{"compound": "ordered In0.5Ga0.5As", "space_group": "P-4m2", "system": "V_As-mediated Sb_As diffusion, ordered zinc-blende, 1+ charge state", "method": "HSE06 hybrid DFT", "Em (3D) [eV]": 2.67, "highest saddle-point energy for solute jumps [eV]": 2.52}
{"compound": "BiZn2O2(PO4)", "space_group": "Pnma", "system": "Zn_i diffusion, ion charge: 2, path: the easiest", "method": "HSE06 on a learned potential's paths", "activation energy for migration [eV]": 0.56}
{"compound": "HfO2", "system": "La_i diffusion, polar orthorhombic, 3+ charge state", "method": "RPA+ on HSE06's orbitals", "remark": "In r2SCAN a form with the displaced host atom further from the guest, or the host further rearranged, lies up to 0.3 eV below the lowest compact form; The r2SCAN search in 96 sites also met a path whose top is at only about 2.9 eV; r2SCAN's value in the smaller cell, where this and the later corrections are taken, differs from the larger cell's by 0.22 eV; this method missed its lab check", "E_mig for diffusion along [0 0 1] [eV]": 3.30}
{"compound": "Al2O3", "space_group": "C2/m", "system": "Pt migration by the interstitial mechanism, θ-phase, charge 0", "method": "HSE06 hybrid DFT", "migration barrier height along [0 1 0] [eV]": 0.95}
{"compound": "SiC", "system": "Ta_i diffusion, 3C, 1+ charge state", "method": "r2SCAN meta-GGA", "remark": "r2SCAN's barrier changed by -0.30 eV from the smaller supercell to the larger, so it may not be converged in the cell's size; In r2SCAN, at the lowest form, the triplet lies only +0.33 eV from the closed shell before it relaxes, and it has a path only in the smaller cell; this method missed its lab check", "Em (3D) [eV]": 1.24}
{"compound": "La2O3", "space_group": "P-3m1", "system": "Ge migration by the interstitial mechanism, hexagonal, charge 0", "method": "r2SCAN meta-GGA", "remark": "The lowest form's or the saddle's largest moves, in the smaller cell and then in HSE06, add up to over 0.8 Å, so HSE06's value is less sure", "migration energy barrier Em parallel to the (0 0 1) plane [eV]": 0.94, "3D migration energy Em (upper bound) [eV]": 1.48}
{"compound": "GaN", "system": "Si_i diffusion, 2+ charge state", "method": "r2SCAN meta-GGA", "remark": "In r2SCAN a form with the displaced host atom further from the guest, or the host further rearranged, lies up to 0.3 eV below the lowest compact form; this method missed its lab check", "energy barrier for diffusion within the (0 0 1) plane [eV]": 1.25}
{"compound": "GaP", "system": "C_i diffusion, neutral charge state", "method": "r2SCAN meta-GGA", "Em (3D) [eV]": 0.81}